Compound & Symmetry & Case & Method & Result \\
\hline
FeP$_2$Ru & No. 11 & biaxially strained by +1% in the (001) plane, cell otherwise fixed & r²SCAN & magnetization M 0.11 μB/atom \\
LaO$_4$ScSr & No. 107 & - & r²SCAN & electron band mass 0.73 mₑ \\
O$_2$Pb$_2$Se$_2$Zr & No. 139 & uniaxial strain ε = +3% along [110] & SOGGA & electron band mass 0.24 mₑ \\
CdF$_6$V & No. 225 & AFM stacking of FM (001) layers & r²SCAN & computed energy gap 0.73 eV \\